Simulation summary

Within HSE06, tin incorporated on the carbon sublattice (SnC) in 4H-SiC (4H polytype, hexagonal (h) C site, neutral) (remark: from a small supercell, whose images affect the defect strongly) is found to have a distance from Sn to Si (the 3 nearest Si) of 2.26 Å, a stretching force constant between Sn and Si (the 3 nearest Si) of 19.7 eV/Å², a distance from Sn to Si (the 4th nearest Si) of 2.28 Å and a stretching force constant between Sn and Si (the 4th nearest Si) of 17.8 eV/Å².